When an O atom (bonded to 2 In, 1 Ga and 1 Zn; 3.06 Å from the defect) at an O vacancy (charge +2; the missing O was bonded to 2 In and 1 Ga; nearest metals In at 2.1 Å, In at 2.5 Å, Ga at 2.6 Å, Ga at 3.2 Å and Zn at 3.6 Å) in low-density amorphous InGaZnO$_4$ (5.53 g/cm³) is calculated with LAK on r2SCAN geometries (remark: such values missed their lab check; a learned potential made the glass; includes a lasting rearrangement of the glass), the quadrupole coupling C_Q of ¹⁷O is -2.40 MHz.